YCrB$_4$ (space group Pbam, no. 55), (110) face / PBEsol / surface energy 3.12 J/m²
stillwellite-type BaBPO$_5$ / r2SCAN / net magnetic moment 0.00 μB per atom
Cd$_3$PI$_3$ (space group Pm, no. 6) / r2SCAN / net magnetic moment 0.00 μB per atom
CrB-type ZrAl (space group Cmcm, no. 63) / G0W0@r2SCAN / lifetime of electrons at 2 eV by G0W0 6.3 fs / inelastic mean free path of electrons at 2 eV by G0W0 2.6 nm / inelastic mean free path of electrons at 5 eV by G0W0 0.8 nm / lifetime of holes at 2 eV by G0W0 3.4 fs / inelastic mean free path of holes at 2 eV by G0W0 1.3 nm
ZnTeO$_3$ (space group Pbca, no. 61) / r2SCAN / shear modulus 28 GPa / Young's modulus 72 GPa
ScHf5Si4 (space group P4/m), (210) surface / r2SCAN / surface energy 2.14 J/m²
CuAu-ordered InGaP$_2$ (space group P$\bar{4}$m2, no. 115) / r2SCAN+rVV10 / density 4.51 g/cm³ / energy above competing phases 28 meV/atom / cohesive energy 3.60 eV/atom
Ba2SbCl (space group R-3m) / HSEsol, of the electrons alone, at long wavelengths / birefringence 0.257 / refractive index 2.418
GaSi$_3$C$_3$N (space group Pm, no. 6) / at 0 K, r2SCAN / largest clamped Pockels coefficient r 0.39 pm/V / largest clamped n³r over the permittivity along the field 0.61 pm/V / clamped n³r in the best direction 6.1 pm/V
Hg$_3$ZnS$_4$ (space group P$\bar{4}$3m, no. 215), wavelength: 355, thickness: 2000, diameter: 50, bias: 3, gap: HSE06, bands: hse06 / HSE06, with r2SCAN's spin-orbit correction / computed band gap in the photodiode 1.01 eV
Ta$_3$Ni$_7$ (space group C2/m, no. 12), (311) face, without spin polarization / r2SCAN+rVV10 / surface energy 3.06 J/m²
B4CrTm (space group Pbam, No. 55), non-spin-polarized / r2SCAN (remark: 4f levels left out) / computed band gap 0.26 eV
LaSbO$_4$ (space group P2$_1$/c, no. 14), (100) face / r2SCAN / surface energy 0.90 J/m²
CuCdAlTe3 (space group Cm) / r2SCAN / lattice thermal conductivity in its best direction at 300 K by the Boltzmann equation in r2SCAN 6.25 W/(m K)
AuI (space group P4$_2$/ncm, no. 138) / r2SCAN+rVV10 / shear modulus 8 GPa / Young's modulus 21 GPa
InSn$_2$Br$_5$ (space group I4/mcm, no. 140), (111) face / r2SCAN+rVV10 / surface energy 0.25 J/m²